Relaxed structures from a DFT study of the etch step (*Ge)2(*GeF)GeF + HCl(g) → (*Ge)2GeClF + *GeHF (HCl breaking the Ge-Ge dimer bond) on Ge(100)-(2×1), with one F on each dimer atom

They can include metastable forms, forms that only their symmetry keeps from distorting, and reference structures, such as a clean host or a free molecule. Many lattices were held, and may come from another functional. Learned potentials proposed many of the starting structures, and made any amorphous part.

A slab (1 Cl, 8 F, 56 Ge and 17 H atoms), relaxed in r2SCAN+rVV10 with the first 32 atoms held:
82
Lattice="11.3135 0 0 0 11.3135 0 0 0 25" pbc="T T F"
H 3.677 0.849 6.007
H 9.331 0.846 6
H 4.808 1.98 6.007
H 10.467 1.982 6
H 0.846 3.674 6
H 6.505 3.677 6.007
H 1.982 4.811 6
H 7.637 4.808 6.007
H 3.674 6.503 6
H 9.334 6.505 6.007
H 4.811 7.639 6
H 10.465 7.637 6.007
H 0.849 9.334 6.007
H 6.503 9.331 6
H 1.98 10.465 6.007
H 7.639 10.467 6
Ge 2.828 0 6.937
Ge 8.485 0 6.937
Ge 0 2.828 6.937
Ge 5.657 2.828 6.937
Ge 2.828 5.657 6.937
Ge 8.485 5.657 6.937
Ge 0 8.485 6.937
Ge 5.657 8.485 6.937
Ge 1.414 1.414 8.352
Ge 7.071 1.414 8.352
Ge 4.243 4.243 8.352
Ge 9.899 4.243 8.352
Ge 1.414 7.071 8.352
Ge 7.071 7.071 8.352
Ge 4.243 9.899 8.352
Ge 9.899 9.899 8.352
Ge 11.296 0.021 9.765
Ge 2.806 2.849 9.765
Ge 8.503 2.814 9.766
Ge 0.016 5.639 9.766
Ge 5.642 5.673 9.766
Ge 2.851 8.465 9.764
Ge 8.467 8.501 9.767
Ge 5.674 11.292 9.765
Ge 4.238 1.412 11.105
Ge 7.074 4.245 11.121
Ge 9.898 7.068 11.118
Ge 1.421 9.9 11.105
Ge 9.899 1.421 11.249
Ge 1.407 4.242 11.252
Ge 4.245 7.068 11.25
Ge 7.069 9.894 11.252
Ge 2.827 0.003 12.497
Ge 5.651 2.823 12.486
Ge 8.481 5.663 12.518
Ge 0.01 8.486 12.485
Ge 8.482 0.006 12.693
Ge 11.304 2.837 12.716
Ge 2.824 5.656 12.703
Ge 5.654 8.481 12.717
Ge 1.465 1.365 14.037
Ge 7.015 1.472 14.026
Ge 4.291 4.18 14.023
Ge 1.363 7.13 14.039
Ge 9.955 9.848 14.005
Ge 4.186 9.955 14.041
Ge 9.835 4.303 14.066
Ge 7.12 7.018 14.069
Ge 5.138 0.524 15.276
Ge 3.35 2.306 15.276
Ge 7.951 3.339 15.298
Ge 6.155 5.127 15.289
Ge 10.785 6.205 15.283
Ge 9 8.005 15.287
Ge 2.301 9.016 15.279
Ge 0.512 10.794 15.261
F 8.579 8.649 16.847
F 5.57 0.086 16.904
F 8.427 2.732 16.858
F 2.912 2.763 16.899
F 5.564 5.588 16.862
F 11.29 5.751 16.908
F 2.723 8.583 16.911
F 0.075 11.23 16.889
Cl 8.342 5.701 17.931
H 9.611 5.502 18.025

A slab (1 Cl, 8 F, 56 Ge and 17 H atoms), relaxed in r2SCAN+rVV10 with the first 32 atoms held:
82
Lattice="11.3135 0 0 0 11.3135 0 0 0 25" pbc="T T F"
H 3.677 0.849 6.007
H 9.331 0.846 6
H 4.808 1.98 6.007
H 10.467 1.982 6
H 0.846 3.674 6
H 6.505 3.677 6.007
H 1.982 4.811 6
H 7.637 4.808 6.007
H 3.674 6.503 6
H 9.334 6.505 6.007
H 4.811 7.639 6
H 10.465 7.637 6.007
H 0.849 9.334 6.007
H 6.503 9.331 6
H 1.98 10.465 6.007
H 7.639 10.467 6
Ge 2.828 0 6.937
Ge 8.485 0 6.937
Ge 0 2.828 6.937
Ge 5.657 2.828 6.937
Ge 2.828 5.657 6.937
Ge 8.485 5.657 6.937
Ge 0 8.485 6.937
Ge 5.657 8.485 6.937
Ge 1.414 1.414 8.352
Ge 7.071 1.414 8.352
Ge 4.243 4.243 8.352
Ge 9.899 4.243 8.352
Ge 1.414 7.071 8.352
Ge 7.071 7.071 8.352
Ge 4.243 9.899 8.352
Ge 9.899 9.899 8.352
Ge 11.293 0.018 9.762
Ge 2.812 2.848 9.765
Ge 8.503 2.807 9.764
Ge 0.022 5.638 9.762
Ge 5.64 5.671 9.764
Ge 2.848 8.462 9.765
Ge 8.467 8.505 9.763
Ge 5.674 11.299 9.766
Ge 4.244 1.42 11.117
Ge 7.07 4.237 11.114
Ge 9.904 7.073 11.104
Ge 1.411 9.896 11.104
Ge 9.897 1.413 11.25
Ge 7.072 9.902 11.248
Ge 1.418 4.241 11.251
Ge 4.244 7.062 11.251
Ge 5.653 2.834 12.515
Ge 8.495 5.654 12.481
Ge 0.001 8.484 12.496
Ge 2.825 11.309 12.482
Ge 8.481 0.003 12.71
Ge 0.004 2.823 12.701
Ge 2.834 5.647 12.717
Ge 5.66 8.482 12.694
Ge 1.472 1.354 14.025
Ge 9.853 4.296 14.028
Ge 7.131 7.011 14.011
Ge 1.363 7.12 14.039
Ge 9.951 9.847 14.034
Ge 4.189 9.953 14.016
Ge 7.01 1.467 14.055
Ge 4.298 4.184 14.075
Ge 5.134 0.496 15.293
Ge 3.342 2.288 15.294
Ge 7.971 3.36 15.271
Ge 6.189 5.157 15.289
Ge 10.788 6.18 15.275
Ge 9.003 7.96 15.263
Ge 2.312 9.008 15.265
Ge 0.525 10.789 15.269
F 5.626 11.192 16.844
F 2.769 2.759 16.871
F 8.49 2.897 16.886
F 11.21 5.746 16.907
F 5.791 5.781 16.862
F 8.568 8.387 16.892
F 2.751 8.579 16.893
F 0.087 11.232 16.895
Cl 5.546 2.848 17.926
H 6.803 2.59 18.042

A slab (1 Cl, 8 F, 56 Ge and 17 H atoms), relaxed in r2SCAN+rVV10 with the first 32 atoms held:
82
Lattice="11.3135 0 0 0 11.3135 0 0 0 25" pbc="T T F"
H 3.677 0.849 6.007
H 9.331 0.846 6
H 4.808 1.98 6.007
H 10.467 1.982 6
H 0.846 3.674 6
H 6.505 3.677 6.007
H 1.982 4.811 6
H 7.637 4.808 6.007
H 3.674 6.503 6
H 9.334 6.505 6.007
H 4.811 7.639 6
H 10.465 7.637 6.007
H 0.849 9.334 6.007
H 6.503 9.331 6
H 1.98 10.465 6.007
H 7.639 10.467 6
Ge 2.828 0 6.937
Ge 8.485 0 6.937
Ge 0 2.828 6.937
Ge 5.657 2.828 6.937
Ge 2.828 5.657 6.937
Ge 8.485 5.657 6.937
Ge 0 8.485 6.937
Ge 5.657 8.485 6.937
Ge 1.414 1.414 8.352
Ge 7.071 1.414 8.352
Ge 4.243 4.243 8.352
Ge 9.899 4.243 8.352
Ge 1.414 7.071 8.352
Ge 7.071 7.071 8.352
Ge 4.243 9.899 8.352
Ge 9.899 9.899 8.352
Ge 11.294 0.017 9.762
Ge 2.809 2.85 9.765
Ge 8.503 2.808 9.765
Ge 0.022 5.639 9.761
Ge 5.641 5.671 9.764
Ge 2.849 8.462 9.763
Ge 8.465 8.508 9.764
Ge 5.674 11.301 9.763
Ge 4.243 1.42 11.114
Ge 7.07 4.236 11.114
Ge 9.904 7.074 11.102
Ge 1.412 9.895 11.103
Ge 9.898 1.413 11.249
Ge 4.245 7.065 11.248
Ge 7.069 9.906 11.248
Ge 1.416 4.244 11.251
Ge 5.653 2.833 12.513
Ge 8.495 5.656 12.478
Ge 0.002 8.484 12.493
Ge 2.827 11.307 12.48
Ge 8.481 0.006 12.709
Ge 0.003 2.825 12.699
Ge 2.835 5.652 12.713
Ge 5.659 8.486 12.693
Ge 1.477 1.357 14.021
Ge 9.853 4.3 14.026
Ge 7.136 7.017 14.006
Ge 1.367 7.127 14.035
Ge 9.956 9.849 14.032
Ge 4.19 9.953 14.017
Ge 7.013 1.473 14.054
Ge 4.298 4.187 14.068
Ge 5.135 0.5 15.289
Ge 3.345 2.291 15.291
Ge 7.967 3.371 15.269
Ge 6.182 5.171 15.285
Ge 10.795 6.183 15.268
Ge 9.007 7.963 15.262
Ge 2.313 9.013 15.27
Ge 0.526 10.796 15.266
F 5.768 5.811 16.848
F 5.611 11.192 16.843
F 2.772 2.74 16.874
F 8.486 2.9 16.883
F 11.22 5.736 16.895
F 8.571 8.386 16.893
F 2.751 8.576 16.896
F 0.073 11.246 16.886
Cl 5.553 2.861 17.922
H 6.821 2.651 18.003

A slab (1 Cl, 8 F, 56 Ge and 17 H atoms), relaxed in r2SCAN+rVV10 with the first 32 atoms held:
82
Lattice="11.3135 0 0 0 11.3135 0 0 0 25" pbc="T T F"
H 3.677 0.849 6.007
H 9.331 0.846 6
H 4.808 1.98 6.007
H 10.467 1.982 6
H 0.846 3.674 6
H 6.505 3.677 6.007
H 1.982 4.811 6
H 7.637 4.808 6.007
H 3.674 6.503 6
H 9.334 6.505 6.007
H 4.811 7.639 6
H 10.465 7.637 6.007
H 0.849 9.334 6.007
H 6.503 9.331 6
H 1.98 10.465 6.007
H 7.639 10.467 6
Ge 2.828 0 6.937
Ge 8.485 0 6.937
Ge 0 2.828 6.937
Ge 5.657 2.828 6.937
Ge 2.828 5.657 6.937
Ge 8.485 5.657 6.937
Ge 0 8.485 6.937
Ge 5.657 8.485 6.937
Ge 1.414 1.414 8.352
Ge 7.071 1.414 8.352
Ge 4.243 4.243 8.352
Ge 9.899 4.243 8.352
Ge 1.414 7.071 8.352
Ge 7.071 7.071 8.352
Ge 4.243 9.899 8.352
Ge 9.899 9.899 8.352
Ge 11.293 0.017 9.762
Ge 2.811 2.848 9.765
Ge 8.502 2.809 9.766
Ge 0.022 5.638 9.762
Ge 5.64 5.67 9.764
Ge 2.85 8.459 9.764
Ge 8.466 8.507 9.763
Ge 5.674 11.3 9.763
Ge 4.245 1.42 11.114
Ge 7.069 4.239 11.117
Ge 9.903 7.073 11.103
Ge 1.414 9.895 11.101
Ge 9.897 1.413 11.248
Ge 4.244 7.06 11.25
Ge 7.069 9.904 11.246
Ge 1.418 4.244 11.25
Ge 5.651 2.834 12.514
Ge 8.492 5.658 12.484
Ge 0 8.485 12.49
Ge 2.825 11.311 12.479
Ge 8.479 0.006 12.707
Ge 0.003 2.825 12.697
Ge 2.834 5.646 12.717
Ge 5.655 8.484 12.69
Ge 1.472 1.356 14.021
Ge 9.852 4.298 14.025
Ge 7.128 7.019 14.013
Ge 1.361 7.124 14.03
Ge 9.951 9.848 14.026
Ge 4.185 9.951 14.01
Ge 7.009 1.469 14.052
Ge 4.294 4.181 14.075
Ge 5.136 0.49 15.289
Ge 3.342 2.284 15.298
Ge 7.963 3.368 15.266
Ge 6.179 5.166 15.288
Ge 10.79 6.181 15.266
Ge 9.004 7.965 15.261
Ge 2.309 9.007 15.261
Ge 0.523 10.789 15.259
F 5.633 11.166 16.83
F 2.763 2.737 16.878
F 8.482 2.894 16.88
F 11.222 5.734 16.892
F 5.766 5.79 16.857
F 8.578 8.406 16.89
F 2.748 8.583 16.89
F 0.085 11.233 16.884
Cl 5.556 2.803 17.932
H 6.82 2.561 17.983

A slab (1 Cl, 8 F, 56 Ge and 17 H atoms), relaxed in r2SCAN+rVV10 with the first 32 atoms held:
82
Lattice="11.3135 0 0 0 11.3135 0 0 0 25" pbc="T T F"
H 3.677 0.849 6.007
H 9.331 0.846 6
H 4.808 1.98 6.007
H 10.467 1.982 6
H 0.846 3.674 6
H 6.505 3.677 6.007
H 1.982 4.811 6
H 7.637 4.808 6.007
H 3.674 6.503 6
H 9.334 6.505 6.007
H 4.811 7.639 6
H 10.465 7.637 6.007
H 0.849 9.334 6.007
H 6.503 9.331 6
H 1.98 10.465 6.007
H 7.639 10.467 6
Ge 2.828 0 6.937
Ge 8.485 0 6.937
Ge 0 2.828 6.937
Ge 5.657 2.828 6.937
Ge 2.828 5.657 6.937
Ge 8.485 5.657 6.937
Ge 0 8.485 6.937
Ge 5.657 8.485 6.937
Ge 1.414 1.414 8.352
Ge 7.071 1.414 8.352
Ge 4.243 4.243 8.352
Ge 9.899 4.243 8.352
Ge 1.414 7.071 8.352
Ge 7.071 7.071 8.352
Ge 4.243 9.899 8.352
Ge 9.899 9.899 8.352
Ge 11.296 0.02 9.763
Ge 2.806 2.849 9.762
Ge 8.505 2.812 9.765
Ge 0.014 5.64 9.763
Ge 5.642 5.675 9.764
Ge 2.853 8.464 9.762
Ge 8.466 8.503 9.764
Ge 5.674 11.292 9.763
Ge 4.239 1.413 11.102
Ge 7.075 4.246 11.114
Ge 9.896 7.07 11.114
Ge 1.422 9.901 11.101
Ge 9.901 1.419 11.247
Ge 1.411 4.246 11.247
Ge 4.249 7.071 11.249
Ge 7.07 9.895 11.249
Ge 2.828 0.002 12.492
Ge 5.654 2.825 12.48
Ge 8.481 5.664 12.511
Ge 0.01 8.487 12.479
Ge 8.486 0.002 12.69
Ge 11.31 2.837 12.707
Ge 2.832 5.655 12.697
Ge 5.662 8.478 12.713
Ge 1.467 1.366 14.031
Ge 7.019 1.471 14.013
Ge 4.303 4.186 14.021
Ge 9.84 4.302 14.049
Ge 1.372 7.133 14.024
Ge 9.959 9.847 14.004
Ge 4.193 9.956 14.031
Ge 7.125 7.016 14.07
Ge 5.143 0.526 15.263
Ge 3.355 2.308 15.264
Ge 7.967 3.329 15.286
Ge 6.173 5.118 15.293
Ge 10.794 6.203 15.259
Ge 9.01 7.998 15.281
Ge 2.307 9.018 15.268
Ge 0.515 10.795 15.261
F 8.461 2.708 16.834
F 8.605 8.633 16.848
F 5.58 0.085 16.888
F 2.915 2.751 16.889
F 5.592 5.563 16.874
F 11.298 5.748 16.884
F 2.732 8.572 16.895
F 0.079 11.225 16.889
Cl 8.38 5.669 17.922
H 9.658 5.509 17.969

A slab (1 Cl, 8 F, 56 Ge and 17 H atoms), relaxed in r2SCAN+rVV10 with the first 32 atoms held:
82
Lattice="11.3135 0 0 0 11.3135 0 0 0 25" pbc="T T F"
H 3.677 0.849 6.007
H 9.331 0.846 6
H 4.808 1.98 6.007
H 10.467 1.982 6
H 0.846 3.674 6
H 6.505 3.677 6.007
H 1.982 4.811 6
H 7.637 4.808 6.007
H 3.674 6.503 6
H 9.334 6.505 6.007
H 4.811 7.639 6
H 10.465 7.637 6.007
H 0.849 9.334 6.007
H 6.503 9.331 6
H 1.98 10.465 6.007
H 7.639 10.467 6
Ge 2.828 0 6.937
Ge 8.485 0 6.937
Ge 0 2.828 6.937
Ge 5.657 2.828 6.937
Ge 2.828 5.657 6.937
Ge 8.485 5.657 6.937
Ge 0 8.485 6.937
Ge 5.657 8.485 6.937
Ge 1.414 1.414 8.352
Ge 7.071 1.414 8.352
Ge 4.243 4.243 8.352
Ge 9.899 4.243 8.352
Ge 1.414 7.071 8.352
Ge 7.071 7.071 8.352
Ge 4.243 9.899 8.352
Ge 9.899 9.899 8.352
Ge 11.298 0.015 9.773
Ge 2.823 2.841 9.767
Ge 8.516 2.797 9.763
Ge 0.006 5.642 9.754
Ge 5.631 5.684 9.76
Ge 2.842 8.471 9.768
Ge 8.476 8.49 9.768
Ge 5.671 11.309 9.754
Ge 4.262 1.421 11.137
Ge 7.072 4.24 11.082
Ge 9.895 7.052 11.137
Ge 1.416 9.898 11.129
Ge 1.396 4.236 11.207
Ge 4.237 7.077 11.25
Ge 7.077 9.916 11.206
Ge 9.903 1.409 11.265
Ge 2.846 0.003 12.512
Ge 5.697 2.856 12.512
Ge 8.458 5.617 12.51
Ge -0.001 8.471 12.513
Ge 0.015 2.841 12.695
Ge 2.781 5.65 12.659
Ge 5.666 8.532 12.658
Ge 8.469 11.298 12.697
Ge 1.465 1.357 14.034
Ge 7.014 1.464 14.038
Ge 4.226 4.162 13.965
Ge 9.851 4.297 14.033
Ge 7.153 7.087 13.966
Ge 9.957 9.849 14.036
Ge 1.372 7.116 14.055
Ge 4.2 9.943 14.051
Ge 5.584 5.729 15.21
Ge 5.136 0.525 15.284
F 9.925 1.388 15.279
Ge 3.341 2.3 15.282
Ge 10.791 6.172 15.282
Ge 9.018 7.969 15.282
Ge 2.313 9.005 15.285
Ge 0.535 10.781 15.266
Ge 8.662 2.654 15.387
F 4.415 6.9 15.814
F 5.629 0.141 16.912
F 2.931 2.808 16.897
H 8.509 2.813 16.893
F 11.173 5.676 16.91
F 8.509 8.379 16.897
F 0.2 11.12 16.939
Cl 6.478 4.828 16.951
F 2.635 8.686 16.962

A slab (1 Cl, 8 F, 56 Ge and 17 H atoms), relaxed in r2SCAN+rVV10 with the first 32 atoms held:
82
Lattice="11.3135 0 0 0 11.3135 0 0 0 25" pbc="T T F"
H 3.677 0.848 6.007
H 9.331 0.846 6
H 4.808 1.98 6.007
H 10.467 1.982 6
H 0.846 3.674 6
H 6.505 3.677 6.007
H 1.982 4.811 6
H 7.637 4.808 6.007
H 3.674 6.503 6
H 9.334 6.505 6.007
H 4.811 7.639 6
H 10.465 7.637 6.007
H 0.848 9.334 6.007
H 6.503 9.331 6
H 1.98 10.465 6.007
H 7.639 10.467 6
Ge 2.828 0 6.937
Ge 8.485 0 6.937
Ge 0 2.828 6.937
Ge 5.657 2.828 6.937
Ge 2.828 5.657 6.937
Ge 8.485 5.657 6.937
Ge 0 8.485 6.937
Ge 5.657 8.485 6.937
Ge 1.414 1.414 8.352
Ge 7.071 1.414 8.352
Ge 4.243 4.243 8.352
Ge 9.899 4.243 8.352
Ge 1.414 7.071 8.352
Ge 7.071 7.071 8.352
Ge 4.243 9.899 8.352
Ge 9.899 9.899 8.352
Ge 11.298 0.015 9.773
Ge 2.824 2.839 9.769
Ge 8.515 2.798 9.763
Ge 0.005 5.642 9.758
Ge 5.631 5.683 9.762
Ge 2.842 8.471 9.769
Ge 8.474 8.491 9.77
Ge 5.671 11.309 9.758
Ge 4.261 1.419 11.143
Ge 7.072 4.241 11.085
Ge 9.894 7.053 11.143
Ge 1.415 9.898 11.131
Ge 1.401 4.237 11.212
Ge 7.077 9.915 11.213
Ge 9.903 1.41 11.264
Ge 4.237 7.078 11.252
Ge 5.698 2.858 12.518
Ge 8.455 5.616 12.517
Ge 0 8.472 12.519
Ge 2.843 11.312 12.519
Ge 0.017 2.841 12.696
Ge 2.787 5.652 12.667
Ge 5.665 8.528 12.667
Ge 8.474 11.297 12.699
Ge 1.464 1.356 14.04
Ge 7.018 1.461 14.039
Ge 4.231 4.166 13.981
Ge 9.852 4.296 14.037
Ge 7.146 7.079 13.981
Ge 9.958 9.849 14.043
Ge 1.374 7.118 14.062
Ge 4.198 9.939 14.061
Ge 5.577 5.734 15.248
Ge 5.138 0.524 15.285
F 9.922 1.39 15.306
Ge 3.343 2.298 15.285
Ge 10.79 6.174 15.284
Ge 9.015 7.968 15.285
Ge 2.309 9.006 15.3
Ge 0.533 10.782 15.276
Ge 8.659 2.655 15.391
F 4.403 6.91 15.829
F 5.626 0.145 16.916
F 2.934 2.795 16.904
H 8.484 2.831 16.892
F 11.171 5.687 16.915
F 8.515 8.376 16.904
F 0.201 11.121 16.949
Cl 6.457 4.856 17.004
F 2.63 8.685 16.977
